DFT results

* CH₃C(CH)CC(CH₂)CH₃* dissociation to CH₃C(CH)CC(CH)CH₃* + H* at the (101̄1) surface of ruthenium: harmonic transition-state theory on rev-vdW-DF2 (remark: this method missed its lab check on barriers) log10(k_f/s⁻¹) at 200 °C 10.0, log10(k_f/s⁻¹) at 300 °C 10.7, log10(k_f/s⁻¹) at 400 °C 11.1, log10 of the site-normalized backward rate constant in s⁻¹ at unit coverages, 300 °C 6.0
* MoOBr* dissociation to MoO* + Br* at the (110) surface of molybdenum: harmonic transition-state theory on r²SCAN+rVV10//rev-vdW-DF2 (remark: the same calculation in rev-vdW-DF2 missed its lab check on barriers) log10(k_f/s⁻¹) at 200 °C 9.5, log10(k_f/s⁻¹) at 300 °C 10.1, log10(k_f/s⁻¹) at 400 °C 10.5, log10 of the site-normalized backward rate constant in s⁻¹ at unit coverages, 300 °C 10.8